{"formula": "Ni₄Pt₃", "sg": "Immm, #71", "xc": "BEEF-vdW", "total magnetic moment per atom [μ_B/atom]": 0.56}
{"formula": "LaIrSn3", "sg": "I4mm", "case": "(100) surface, 7.1 Å film", "xc": "HSE06 hybrid DFT", "remark": "doubtful", "work function Φ [eV]": 4.18}
{"formula": "Cd₂NaCsSb₂", "sg": "P3̄m1, #164", "case": "Bi_Sb center, 1 in 8", "xc": "DFT (PBEsol)", "density of electronic states g(E) within roughly 0.4 eV on either side of the Fermi level [states/eV per atom]": 0.129}
{"formula": "GaCrB₂O₆", "sg": "R3̄, #148", "case": "Si_B center, 1 in 8", "xc": "r2SCAN meta-GGA", "unit-cell edge length a [Å]": 4.622, "length of lattice vector c [Å]": 14.35, "⟨dNN⟩ (dopant site, 3-fold coordination) [Å]": 1.652, "relative change in volume per atom [%]": 2.377}
{"formula": "ordered Sc₀.₈₇₅Al₀.₁₂₅N", "sg": "P2/m, #10", "case": "As_N center (site 3 of 4), 1 in 16", "xc": "r2SCAN meta-GGA", "unit-cell edge length a [Å]": 5.476, "unit cell dimension b [Å]": 3.249, "length of lattice vector c [Å]": 10.87}
{"formula": "Zn₃Cd₄S₆Se", "sg": "R3m, #160", "case": "Vac_Cd⁰ center (site 1 of 4), 42-atom cell, from the pure elements", "xc": "r2SCAN meta-GGA", "formation energy E_f [eV]": 4.28}
{"formula": "AuCo₂Sc₄ (0001) surface", "sg": "R3̄m, #166", "case": "7.1 Å film", "xc": "PBEsol+DMFT", "max. long-lived d moment (PM state) [μB]": 0.119, "largest instantaneous d-shell magnetic moment [μB]": 1.421, "mass enhancement factor": 1.089}
{"formula": "Pb3SSe2", "sg": "C2/c", "case": "(010) surface, 19.2 Å film", "xc": "r²SCAN+rVV10", "ionization potential [eV]": 4.47}
{"formula": "BiPt₂Y₂", "sg": "P4/mbm, #127", "xc": "HSE03+SOC", "remark": "doubtful", "density of electronic states g(E) within roughly 0.2 eV on either side of the Fermi level [states/eV per atom]": 0.382}
{"formula": "beta-TaNO", "sg": "P2₁/c, #14", "case": "Cr_Ta center, 1 in 8", "xc": "DFT (PBEsol)", "substitution energy [eV]": 4.55}
{"formula": "Y₃As₂Bi (101̄0) surface", "sg": "P3̄m1, #164", "case": "14.3 Å film", "xc": "DFT (PBEsol)", "E_surf [J/m^2]": 1.62}
{"formula": "GaTi₂", "sg": "Cmcm, #63", "case": "Zr_Ti center (next to 4 Ga and 8 Ti), 1 in 24", "xc": "DFT (PBEsol)", "density of electronic states g(E) within roughly 0.4 eV on either side of the Fermi level [states/eV per atom]": 1.052}
{"formula": "Sn₂Pd₄Mg", "sg": "R3̄m, #166", "case": "Pt_Pd center (5-fold site), 1 in 16", "xc": "DFT (PBEsol)", "substitution energy [eV]": 0.12}
{"formula": "Zn₂SrRb₂SeS₃", "sg": "Cm, #8", "xc": "HLE16", "remark": "doubtful", "hole effective mass (harmonic mean over directions) [m_e]": 1.476}
{"formula": "Zn₂TiMg (110) surface", "sg": "Fm3̄m, #225", "case": "4.5 Å film", "xc": "r²SCAN+D3(BJ)", "E_surf [J/m^2]": 1.44}
{"formula": "ordered Ge₀.₇₅Si₀.₂₅ (110) surface", "sg": "I4̄2d, #122", "case": "4.0 Å film, hydrogen-capped", "xc": "DFT (PBEsol)", "surface formation energy with respect to the bulk and H₂ molecules [J/m^2]": 0.281}